Simulation summary

Formula; Symmetry; Functional; Shortest center-to-vertex distance in the O coordination polyhedron [Å]; Maximum first-shell bond length around oxygen [Å]
ZrHfSiO6; P2; PBEsol; 1.630; 1.948
α-Sn2P2O7; P2_1/c; PBEsol; 1.520; 1.591
monoclinic Hf3SiO8; C2/m; PBE; 1.828; 2.111
monoclinic lithium vanadium niobium oxide Li3V3NbO8; C2/m; PBEsol; 2.012; 2.131